Computed values

Mg₄OF₆ in P4₂/nmc | HSE06 | calculated VBM–CBM gap: 7.31 eV